First-principles data

When the gas-phase dissociation Zr(OEt) → Zr + OEt is calculated with r2SCAN-D4//ωB97X-D3(BJ) (remark: not checked against measurements; an atom's spin-orbit lowering may be too small; a structure keeps a stray imaginary mode), the bond dissociation energy at 0 K is 4.68 eV.
We ran PBE0-D3(BJ)//ωB97X-D3(BJ) on the reaction TiOI(g) → TiO(g) + I(g) (remark: not checked against measurements) and found that its bond dissociation energy at 0 K is 3.24 eV.
We ran CCSD(T)//ωB97X-D3(BJ) on the gas-phase dissociation RuMeCl2 → RuCl2 + CH3 (remark: not checked against measurements) and found that its bond dissociation energy at 0 K is 1.91 eV.
When the gas-phase dissociation AlF3(NCMe) → AlF3 + MeCN (NCMe: acetonitrile) is calculated with CCSD(T)//ωB97X-D3(BJ) (remark: not checked against measurements), the bond dissociation energy at 0 K is 1.33 eV.
When the gas-phase dissociation AlCl3(NMe3) → AlCl3 + NMe3 is calculated with ωB97M-V//ωB97X-D3(BJ) (remark: not checked against measurements), the bond dissociation energy at 0 K is 1.89 eV.
When the gas-phase dissociation TaEtCl3 → TaEtCl2 + Cl is calculated with PBE0-D3(BJ)//ωB97X-D3(BJ) (remark: not checked against measurements; a ground state's spin is unsure), the bond dissociation energy at 0 K is 4.66 eV.
When the gas-phase dissociation HfCp(OH) → HfCp + OH is calculated with CCSD(T)//ωB97X-D3(BJ) (remark: not checked against measurements; spin-contaminated), the bond dissociation energy at 0 K is 5.64 eV.
We ran CCSD(T)//ωB97X-D3(BJ) on the reaction Si(CF₃)Cl(g) → Si(CF₃)(g) + Cl(g) (remark: not checked against measurements) and found that its bond dissociation energy at 0 K is 4.45 eV.
We ran r2SCAN-D4//ωB97X-D3(BJ) on the gas-phase dissociation GeOCl2 → GeCl2 + O (remark: not checked against measurements) and found that its bond dissociation energy at 0 K is 3.44 eV.
When the reaction GaBr₃(C₂H₄)(g) → GaBr₂(C₂H₄)(g) + Br(g) is calculated with ωB97M-V//ωB97X-D3(BJ) (remark: not checked against measurements), the bond dissociation energy at 0 K is 3.46 eV.
When the W(OH) + OH dissociation channel of the isolated W(OH)₂ molecule is calculated with PBE0-D3(BJ)//ωB97X-D3(BJ) (remark: not checked against measurements; a ground state's spin is unsure), the bond dissociation energy at 0 K is 5.30 eV.
When the gas-phase dissociation BBr3(NCMe) → BBr3 + MeCN (NCMe: acetonitrile) is calculated with CCSD(T)//ωB97X-D3(BJ) (remark: not checked against measurements), the bond dissociation energy at 0 K is 0.45 eV.
We ran B2GP-PLYP-D3(BJ)//ωB97X-D3(BJ) on the gas-phase dissociation SnH2Et2 → SnH2Et + C2H5 (remark: not checked against measurements) and found that its bond dissociation energy at 0 K is 2.71 eV.
We ran B2GP-PLYP-D3(BJ)//ωB97X-D3(BJ) on the gas-phase dissociation RhCp(C2Me2) → Rh(C2Me2) + Cp (C2Me2: 2-butyne) (remark: not checked against measurements) and found that its bond dissociation energy at 0 K is 4.11 eV.
We ran B2GP-PLYP-D3(BJ)//ωB97X-D3(BJ) on the gas-phase dissociation disilazane → SiH3NHSiH2 + H (remark: not checked against measurements) and found that its bond dissociation energy at 0 K is 3.78 eV.
We ran ωB97M-V//ωB97X-D3(BJ) on the reaction SiHF₂(g) → SiF₂(g) + H(g) (remark: not checked against measurements) and found that its bond dissociation energy at 0 K is 1.56 eV.
We ran ωB97M-V//ωB97X-D3(BJ) on the gas-phase dissociation RhCp(C2H4)2 → RhCp(C2H4) + C2H4 (remark: not checked against measurements) and found that its bond dissociation energy at 0 K is 1.58 eV.
We ran B2GP-PLYP-D3(BJ)//ωB97X-D3(BJ) on the reaction LaCl₃(AsH₃)(g) → LaCl₂(AsH₃)(g) + Cl(g) (remark: not checked against measurements) and found that its bond dissociation energy at 0 K is 5.59 eV.
We ran B2GP-PLYP-D3(BJ)//ωB97X-D3(BJ) on the reaction SnH₂(C₂H₄)(g) → SnH(C₂H₄)(g) + H(g) (remark: not checked against measurements) and found that its bond dissociation energy at 0 K is 2.51 eV.
We ran r2SCAN-D4//ωB97X-D3(BJ) on the gas-phase dissociation Sc(NH2)2 → Sc(NH2) + NH2 (remark: not checked against measurements) and found that its bond dissociation energy at 0 K is 3.91 eV.
When the reaction SbH₂Br(g) → SbH₂(g) + Br(g) is calculated with B2GP-PLYP-D3(BJ)//ωB97X-D3(BJ) (remark: not checked against measurements), the bond dissociation energy at 0 K is 2.67 eV.
When the reaction ZrCl₄(PH₃)(g) → ZrCl₃(PH₃)(g) + Cl(g) is calculated with PBE0-D3(BJ)//ωB97X-D3(BJ) (remark: not checked against measurements), the bond dissociation energy at 0 K is 4.64 eV.
We ran B2GP-PLYP-D3(BJ)//ωB97X-D3(BJ) on the gas-phase dissociation SnPhCl3 → SnCl3 + Ph (remark: not checked against measurements) and found that its bond dissociation energy at 0 K is 3.37 eV.
We ran r2SCAN-D4//ωB97X-D3(BJ) on the gas-phase dissociation SbH2(OMe) → SbH2 + OCH3 (remark: not checked against measurements) and found that its bond dissociation energy at 0 K is 2.50 eV.